cubic O7V2Zr(100) (space group Pa-3, #205) | DFT (r2SCAN) | surface energy: 0.52 J/m²
C15NSi16(100) (space group I-43m, #217) | DFT (r2SCAN) | surface energy: 3.23 J/m²
CoFe3Si4(11-20) (space group P3, #143) | DFT (PBEsol) | surface energy: 2.56 J/m²
Br4CsTl3(110) (space group Pm-3m, #221) | r2SCAN+rVV10 (remark: perhaps lowered by a distortion) | surface energy: 0.16 J/m²
BaMo2Na2O8(211) (space group C2/c, #15) | DFT (r2SCAN) | surface energy: 0.30 J/m²
Li2Mo3O20Ti5(015) (space group Pnc2, #30) | DFT (r2SCAN) | surface energy: 0.97 J/m²
N11SbSi6Sm2(001) (space group P4bm, #100) | DFT (r2SCAN) | surface energy: 1.44 J/m²
BaCu2KSb2(110) (space group P2_1/c, #14) | r2SCAN+rVV10 | surface energy: 0.74 J/m²
Cu4Hf3Si2(20-21) (space group P-62m, #189) | DFT (r2SCAN) | surface energy: 2.13 J/m²
As2CuLa3Te2(331) (space group Fdd2, #43) | DFT (r2SCAN) | surface energy: 0.72 J/m²
CdSb4Zn(001) (space group P4_1, #76) | DFT (r2SCAN) | surface energy: 0.29 J/m²
Mg3S4Zn(210) (space group P-43m, #215) | DFT (r2SCAN) | surface energy: 0.87 J/m²
FeHg3S4(100) (space group Pmm2, #25) | DFT (r2SCAN) | surface energy: 0.29 J/m²
MoReSi2(10-12) (space group P-6m2, #187) | DFT (r2SCAN) | surface energy: 2.41 J/m²
GaGeN3Zn(310) (space group Cc, #9) | DFT (r2SCAN) | surface energy: 1.98 J/m²
Cu3S5Sc2Tl(130) (space group Cmcm, #63) | DFT (r2SCAN) | surface energy: 0.40 J/m²
AlO6ScTe(10-11) (space group P321, #150) | DFT (r2SCAN) (remark: may be polar) | surface energy: 1.39 J/m²
K2ZnV2O7 (space group P-421m), (101) surface | r2SCAN+rVV10 | surface energy: 0.53 J/m²
CaAl3 (space group P63/mmc), (11-23) surface | DFT (r2SCAN) | surface energy: 0.94 J/m²
In7O8Si2(331) (space group Fm-3m, #225) | DFT (PBEsol) (remark: perhaps lowered by a distortion) | surface energy: 0.22 J/m²
HfN4W2(211) (space group Pnnm, #58) | DFT (r2SCAN) | surface energy: 2.38 J/m²
TaZn2(311) (space group Fd-3m, #227) | r2SCAN+rVV10 | surface energy: 2.48 J/m²
Br6Cd2CsRb(20-25) (space group R32, #155) | r2SCAN+rVV10 (remark: perhaps lowered by a distortion) | surface energy: 0.33 J/m²
ZnInAlGeN4 (space group I-4), (100) surface | DFT (r2SCAN) | surface energy: 2.42 J/m²